Calculations on a Ga atom (bonded to 4 O and 1 H; to 4 O without the defect; 1.75 Å from the defect) at an O vacancy holding two H (charge 0; as two H on metals; the missing O was bonded to 3 Ga; nearest metals Ga at 1.7 Å, Ga at 1.9 Å, Ga at 2.3 Å, Ga at 3.3 Å and Ga at 3.4 Å) in amorphous Ga-Zn oxide (Ga:Zn = 5:1) with r2SCAN meta-GGA (remark: not checked against measurements; a learned potential made the glass; with the core hole its sign may differ) yield an initial-state Ga 1s core-level binding energy shift relative to the Ga average in the defect-free film of 0.16 eV and an initial-state Ga 1s core-level binding energy shift relative to the same atom in the defect-free structure of -0.09 eV.
With r2SCAN meta-GGA, we obtain for a Ga atom (bonded to 4 O; 3.38 Å from the defect) at an O vacancy holding one H (charge +1; as H on metal; the missing O was bonded to 1 In, 1 Ga and 1 Zn; nearest metals Ga at 1.9 Å, Zn at 1.9 Å, In at 2.2 Å, Ga at 3.5 Å and Ga at 3.5 Å) in amorphous InGaZnO4 (cooled at 3 K/ps) (remark: not checked against measurements; a learned potential made the glass; without the cell's charged background, about 0.2 eV higher per unit of positive charge; with the core hole its sign may differ) an initial-state Ga 1s core-level binding energy shift relative to the Ga average in the defect-free film of 0.03 eV and an initial-state Ga 1s core-level binding energy shift relative to the same atom in the defect-free structure of 0.07 eV.
Calculations on a Ga atom (bonded to 4 O; 3.53 Å from the defect) at an O vacancy (charge +2; the missing O was bonded to 1 Ga and 3 Zn; nearest metals Zn at 2.5 Å, Zn at 2.7 Å, Zn at 2.8 Å, Zn at 2.9 Å and Ga at 3.0 Å) in amorphous Ga-Zn-O with Ga:Zn = 1:2 with r2SCAN meta-GGA (remark: not checked against measurements; a learned potential made the glass; includes a lasting rearrangement of the glass; without the cell's charged background, about 0.2 eV higher per unit of positive charge; with the core hole its sign may differ) yield an initial-state Ga 1s core-level binding energy shift relative to the Ga average in the defect-free film of -0.02 eV and an initial-state Ga 1s core-level binding energy shift relative to the same atom in the defect-free structure of -0.09 eV.
Calculations on a Ga atom (with a share of the trapped electrons; neighbours O at 1.90, 1.91 and 1.95 Å; nearest metal In at 2.69 Å; 1.46 Å from the defect) at an O vacancy holding one H (charge -1; as H on metal; the missing O was bonded to 1 In and 2 Ga; nearest metals Ga at 1.5 Å, In at 1.6 Å, Ga at 2.3 Å, Ga at 3.3 Å and In at 3.4 Å) in amorphous In-Ga-O with In:Ga = 1:2 with r2SCAN meta-GGA (remark: not checked against measurements; a learned potential made the glass; metals trap two of the electrons, and in HSE06 such forms are almost never as stable as charge +1; without the cell's charged background, about 0.2 eV higher per unit of positive charge; with the core hole its sign may differ) yield an initial-state Ga 1s core-level binding energy shift relative to the Ga average in the defect-free film of -0.07 eV and an initial-state Ga 1s core-level binding energy shift relative to the same atom in the defect-free structure of 0.05 eV.
Calculations on a Ga atom (bonded to 4 O; 3.64 Å from the defect) at an O vacancy holding two H (charge 0; as two H on metals; the missing O was bonded to 3 Ga; nearest metals Ga at 1.6 Å, Ga at 2.1 Å, Ga at 2.4 Å, In at 3.3 Å and Ga at 3.4 Å) in amorphous In-Ga-O with In:Ga = 1:1 with r2SCAN meta-GGA (remark: not checked against measurements; a learned potential made the glass; includes a lasting rearrangement of the glass; with the core hole its sign may differ) yield an initial-state Ga 1s core-level binding energy shift relative to the Ga average in the defect-free film of 0.38 eV and an initial-state Ga 1s core-level binding energy shift relative to the same atom in the defect-free structure of 0.24 eV.
Calculations on a Ga atom (bonded to 5 O; 3.78 Å from the defect) at interstitial H (charge +1; as a hydroxyl; nearest metals Ga at 2.4 Å, In at 2.6 Å, Ga at 2.7 Å, In at 2.7 Å and Ga at 2.8 Å) in amorphous In-Ga-O with In:Ga = 2:1 with r2SCAN meta-GGA (remark: not checked against measurements; a learned potential made the glass; without the cell's charged background, about 0.2 eV higher per unit of positive charge; with the core hole its sign may differ) yield an initial-state Ga 1s core-level binding energy shift relative to the Ga average in the defect-free film of -0.17 eV and an initial-state Ga 1s core-level binding energy shift relative to the same atom in the defect-free structure of 0.01 eV.
Calculations on a Ga atom (bonded to 4 O; 3.23 Å from the defect) at interstitial H (charge -1; as H on metal; nearest metals In at 1.8 Å, In at 3.0 Å, Ga at 3.1 Å, Ga at 3.2 Å and Ga at 3.2 Å) in amorphous In-Ga-Zn oxide (In:Ga:Zn = 1:4:1) with r2SCAN meta-GGA (remark: not checked against measurements; a learned potential made the glass; usually not the lowest form at this charge; includes a lasting rearrangement of the glass; without the cell's charged background, about 0.2 eV higher per unit of positive charge; with the core hole its sign may differ) yield an initial-state Ga 1s core-level binding energy shift relative to the Ga average in the defect-free film of 0.30 eV and an initial-state Ga 1s core-level binding energy shift relative to the same atom in the defect-free structure of 0.39 eV.
Calculations on a Ga atom (bonded to 5 O; 3.90 Å from the defect) at an O vacancy with one H 2.7 Å away (charge -1; as H on metal; the missing O was bonded to 3 In; the metals nearest to the vacant site are Ga at 1.6 Å, In at 2.1 Å, In at 2.1 Å, In at 2.2 Å and In at 3.9 Å) in amorphous multicomponent oxide with In, Ga and Zn cations in a mole ratio of 10:1:1 with r2SCAN meta-GGA (remark: not checked against measurements; a learned potential made the glass; it may ionize in a larger cell; metals trap two of the electrons, and in HSE06 such forms are almost never as stable as charge +1; without the cell's charged background, about 0.2 eV higher per unit of positive charge; with the core hole its sign may differ) yield an initial-state Ga 1s core-level binding energy shift relative to the Ga average in the defect-free film of 0.10 eV and an initial-state Ga 1s core-level binding energy shift relative to the same atom in the defect-free structure of 0.11 eV.
Calculations on a Ga atom (neighbours O at 1.78, 1.85, 1.86 and 2.10 Å; nearest metal Zn at 2.91 Å; 2.61 Å from the defect) at an O vacancy (charge +2; the missing O was bonded to 1 In, 1 Ga and 1 Zn; nearest metals In at 2.1 Å, Zn at 2.3 Å, Ga at 2.6 Å, Ga at 3.7 Å and Ga at 3.9 Å) in amorphous In-Ga-Zn oxide (In:Ga:Zn = 1:2:1) with r2SCAN meta-GGA (remark: not checked against measurements; a learned potential made the glass; without the cell's charged background, about 0.2 eV higher per unit of positive charge; with the core hole its sign may differ) yield an initial-state Ga 1s core-level binding energy shift relative to the Ga average in the defect-free film of 0.54 eV and an initial-state Ga 1s core-level binding energy shift relative to the same atom in the defect-free structure of 0.66 eV.
Calculations on a Ga atom (bonded to 4 O; 2.97 Å from the defect) at interstitial H (charge -1; as H on metal; nearest metals Zn at 1.6 Å, In at 1.9 Å, Ga at 2.8 Å, In at 2.9 Å and Ga at 3.0 Å) in amorphous multicomponent oxide with In, Ga and Zn cations in a mole ratio of 4:1:1 with r2SCAN meta-GGA (remark: not checked against measurements; a learned potential made the glass; usually not the lowest form at this charge; includes a lasting rearrangement of the glass; without the cell's charged background, about 0.2 eV higher per unit of positive charge; with the core hole its sign may differ) yield an initial-state Ga 1s core-level binding energy shift relative to the Ga average in the defect-free film of 0.12 eV and an initial-state Ga 1s core-level binding energy shift relative to the same atom in the defect-free structure of 0.02 eV.
With r2SCAN meta-GGA, we obtain for a Ga atom (neighbours O at 1.82, 1.86, 1.87 and 1.93 Å; nearest metal Ga at 2.88 Å; 2.46 Å from the defect) at interstitial H (charge +1; as a hydroxyl; nearest metals Ga at 2.5 Å, In at 2.6 Å, Ga at 2.6 Å, Ga at 2.7 Å and In at 2.8 Å) in amorphous In-Ga oxide (In:Ga = 1:5) (remark: not checked against measurements; a learned potential made the glass; without the cell's charged background, about 0.2 eV higher per unit of positive charge; with the core hole its sign may differ) an initial-state Ga 1s core-level binding energy shift relative to the Ga average in the defect-free film of 0.91 eV and an initial-state Ga 1s core-level binding energy shift relative to the same atom in the defect-free structure of 0.57 eV.
With r2SCAN meta-GGA, we obtain for a Ga atom (bonded to 4 O; 2.57 Å from the defect) at an O vacancy holding two H (charge +2; as one H on metal and a hydroxyl; the missing O was bonded to 2 In and 1 Ga; nearest metals Ga at 1.8 Å, In at 2.1 Å, In at 2.5 Å, Ga at 2.9 Å and Zn at 3.1 Å) in amorphous multicomponent oxide with In, Ga and Zn cations in a mole ratio of 2:3:1 (remark: not checked against measurements; a learned potential made the glass; without the cell's charged background, about 0.2 eV higher per unit of positive charge; with the core hole its sign may differ) an initial-state Ga 1s core-level binding energy shift relative to the Ga average in the defect-free film of -0.20 eV and an initial-state Ga 1s core-level binding energy shift relative to the same atom in the defect-free structure of 0.05 eV.
Calculations on a Ga atom (bonded to 4 O; 2.92 Å from the defect) at interstitial H (charge +1; as a hydroxyl; nearest metals Ga at 2.5 Å, In at 2.6 Å, In at 2.7 Å, Ga at 2.9 Å and Zn at 3.0 Å) in amorphous multicomponent oxide with In, Ga and Zn cations in a mole ratio of 1:1:2 with r2SCAN meta-GGA (remark: not checked against measurements; a learned potential made the glass; without the cell's charged background, about 0.2 eV higher per unit of positive charge; with the core hole its sign may differ) yield an initial-state Ga 1s core-level binding energy shift relative to the Ga average in the defect-free film of 0.13 eV and an initial-state Ga 1s core-level binding energy shift relative to the same atom in the defect-free structure of 0.11 eV.
Calculations on a Ga atom (with a share of the trapped electrons; neighbours O at 1.91, 1.91 and 1.93 Å; nearest metal Zn at 2.56 Å; 1.54 Å from the defect) at an O vacancy (charge 0; the missing O was bonded to 1 Ga and 2 Zn; nearest metals Ga at 1.5 Å, Zn at 1.7 Å, Zn at 2.2 Å, Zn at 3.1 Å and Zn at 3.2 Å) in amorphous multicomponent oxide with In, Ga and Zn cations in a mole ratio of 1:1:4 with r2SCAN meta-GGA (remark: not checked against measurements; a learned potential made the glass; with the core hole its sign may differ) yield an initial-state Ga 1s core-level binding energy shift relative to the Ga average in the defect-free film of 0.29 eV and an initial-state Ga 1s core-level binding energy shift relative to the same atom in the defect-free structure of 0.13 eV.
Calculations on a Ga atom (with a share of the trapped electrons; neighbours O at 1.85, 1.90 and 1.90 Å; nearest metal Ga at 2.43 Å; 1.11 Å from the defect) at an O vacancy (charge 0; the missing O was bonded to 1 In and 2 Ga; nearest metals Ga at 1.1 Å, Ga at 1.7 Å, In at 2.6 Å, In at 3.0 Å and Zn at 3.3 Å) in amorphous In-Ga-Zn oxide (In:Ga:Zn = 2:1:1) with r2SCAN meta-GGA (remark: not checked against measurements; a learned potential made the glass; with the core hole its sign may differ) yield an initial-state Ga 1s core-level binding energy shift relative to the Ga average in the defect-free film of -0.05 eV and an initial-state Ga 1s core-level binding energy shift relative to the same atom in the defect-free structure of 0.25 eV.
With r2SCAN meta-GGA, we obtain for a Ga atom (bonded to 4 O; 3.28 Å from the defect) at an O vacancy holding one H (charge -1; as H on metal; the missing O was bonded to 3 Ga; nearest metals Ga at 1.5 Å, Ga at 1.8 Å, Ga at 2.2 Å, Ga at 3.3 Å and Ga at 3.4 Å) in amorphous Ga2O3 (remark: not checked against measurements; a learned potential made the glass; metals trap two of the electrons; without the cell's charged background, about 0.2 eV higher per unit of positive charge; with the core hole its sign may differ) an initial-state Ga 1s core-level binding energy shift relative to the Ga average in the defect-free film of -0.15 eV and an initial-state Ga 1s core-level binding energy shift relative to the same atom in the defect-free structure of 0.08 eV.